Calculated properties

Within PBEsol (partly with r²SCAN force constants) + T-matrix and Boltzmann transport, Ce on Ga's site in wurtzite GaN [P63mc] (charge +1, no free-carrier scattering, 1e20 defects/cm³) (remark: the same calculation in r2SCAN missed its lab check on dopants that give free carriers) is found to have a ⟨τph-def⁻¹⟩ at 1 THz (mass difference only) of 0.054 ns⁻¹, a ⟨τph-def⁻¹⟩ at 1.5 THz (mass difference only) of 0.32 ns⁻¹, a ⟨τph-def⁻¹⟩ at 2 THz (mass difference only) of 1.3 ns⁻¹, a ⟨τph-def⁻¹⟩ at 3 THz (mass difference only) of 17 ns⁻¹, a ⟨τph-def⁻¹⟩ at 4 THz (mass difference only) of 66 ns⁻¹ and a ⟨τph-def⁻¹⟩ at 6 THz (mass difference only) of 24 ns⁻¹. Within HSE06 (partly with r²SCAN force constants) + T-matrix and Boltzmann transport, Ru_C in 4H-SiC (4H polytype, quasi-cubic (k) C site, neutral, 1e20 defects/cm³) (remark: the same calculation in r2SCAN missed its lab check; from a small supercell, whose images affect the defect strongly; rough, as it relaxed to another structure than r2SCAN's; that move may be an artifact of one k-point) is found to have a ⟨τph-def⁻¹⟩ at 2 THz (mass difference only) of 0.90 ns⁻¹, a ⟨τph-def⁻¹⟩ at 3 THz (mass difference only) of 6.5 ns⁻¹, a ⟨τph-def⁻¹⟩ at 4 THz (mass difference only) of 39 ns⁻¹, a ⟨τph-def⁻¹⟩ at 6 THz (mass difference only) of 370 ns⁻¹, a ⟨τph-def⁻¹⟩ at 8 THz (mass difference only) of 89 ns⁻¹ and a ⟨τph-def⁻¹⟩ at 12 THz (mass difference only) of 72 ns⁻¹. Within PBEsol (partly with r²SCAN force constants) + T-matrix and Boltzmann transport, Mn on Zn's site in wurtzite ZnO [P63mc] (charge +1, 4 unpaired electrons, no free-carrier scattering, 1e20 defects/cm³) (remark: the same calculation in r2SCAN missed its lab check on dopants that give free carriers; leaves out scattering by the defect's spin or reorientation; from a small supercell, whose images affect the defect strongly; the longest shear waves are probably too slow; sensitive to a small gap between the defect's levels) is found to have a ⟨τph-def⁻¹⟩ at 0.5 THz (mass difference only) of 0.00032 ns⁻¹ and a ⟨τph-def⁻¹⟩ at 1 THz (mass difference only) of 0.0049 ns⁻¹. Within r²SCAN + T-matrix and Boltzmann transport, Ta_Al in cubic AlP (charge +2, no free-carrier scattering, 1e20 defects/cm³) (remark: this method missed its lab check on dopants that give free carriers) is found to have a ⟨τph-def⁻¹⟩ at 1 THz (mass difference only) of 1.6 ns⁻¹, a ⟨τph-def⁻¹⟩ at 1.5 THz (mass difference only) of 17 ns⁻¹, a ⟨τph-def⁻¹⟩ at 2 THz (mass difference only) of 240 ns⁻¹, a ⟨τph-def⁻¹⟩ at 3 THz (mass difference only) of 120 ns⁻¹, a ⟨τph-def⁻¹⟩ at 4 THz (mass difference only) of 68 ns⁻¹ and a ⟨τph-def⁻¹⟩ at 6 THz (mass difference only) of 67 ns⁻¹. Within HSE06 (partly with r²SCAN force constants) + T-matrix and Boltzmann transport, Ta_In in wurtzite InN [P63mc, #186] (charge +2, no free-carrier scattering, 1e20 defects/cm³) (remark: the same calculation in r2SCAN missed its lab check on dopants that give free carriers; from a small supercell, whose images affect the defect strongly) is found to have a ⟨τph-def⁻¹⟩ at 0.5 THz (mass difference only) of 0.0061 ns⁻¹, a ⟨τph-def⁻¹⟩ at 1 THz (mass difference only) of 0.11 ns⁻¹, a ⟨τph-def⁻¹⟩ at 1.5 THz (mass difference only) of 0.74 ns⁻¹, a ⟨τph-def⁻¹⟩ at 2 THz (mass difference only) of 3.9 ns⁻¹, a ⟨τph-def⁻¹⟩ at 3 THz (mass difference only) of 21 ns⁻¹ and a ⟨τph-def⁻¹⟩ at 4 THz (mass difference only) of 14 ns⁻¹. Within r²SCAN + T-matrix and Boltzmann transport, Zr_Ga in zinc-blende GaAs (neutral, 1 unpaired electron, 1e20 defects/cm³) (remark: this method missed its lab check; leaves out scattering by the defect's spin or reorientation) is found to have a ⟨τph-def⁻¹⟩ at 0.5 THz (mass difference only) of 0.0011 ns⁻¹, a ⟨τph-def⁻¹⟩ at 1 THz (mass difference only) of 0.022 ns⁻¹, a ⟨τph-def⁻¹⟩ at 1.5 THz (mass difference only) of 0.20 ns⁻¹, a ⟨τph-def⁻¹⟩ at 2 THz (mass difference only) of 2.0 ns⁻¹, a ⟨τph-def⁻¹⟩ at 3 THz (mass difference only) of 3.0 ns⁻¹ and a ⟨τph-def⁻¹⟩ at 4 THz (mass difference only) of 0.55 ns⁻¹. Within PBEsol (partly with r²SCAN force constants) + T-matrix and Boltzmann transport, As_In in rhombohedral ZnInGaO4 [R3m, #160] (ordered model, neutral, 1e20 defects/cm³) (remark: the same calculation in r2SCAN missed its lab check; the real, disordered material conducts heat much less well) is found to have a ⟨τph-def⁻¹⟩ at 3 THz (mass difference only) of 9.9 ns⁻¹. Sb on Te's site in ZnTe [F-43m] (charge -1, no free-carrier scattering, 1e20 defects/cm³) was studied in PBEsol (partly with r²SCAN force constants) + T-matrix and Boltzmann transport (remark: the same calculation in r2SCAN missed its lab check on dopants that give free carriers; the change in the bonds probably reaches beyond the atoms calculated), where its ⟨τph-def⁻¹⟩ at 0.5 THz (mass difference only) equals 0.00021 ns⁻¹, its ⟨τph-def⁻¹⟩ at 1 THz (mass difference only) equals 0.0056 ns⁻¹, its ⟨τph-def⁻¹⟩ at 1.5 THz (mass difference only) equals 0.068 ns⁻¹ and its ⟨τph-def⁻¹⟩ at 2 THz (mass difference only) equals 0.067 ns⁻¹.